DFT results

| formula | system | functional | remark | lower-bound value of the transition structure's imaginary frequency [cm⁻¹] |
|---|---|---|---|---|
| bare Si(100), with buckled dimers (p(2×2)) | etch step CF3I(g) → CF3 (on 1 Si) + I (on 1 Si) (CF3I breaking its C-I bond), 1.18 nm² cell | r2SCAN+rVV10 | so low a frequency is only rough | 117 |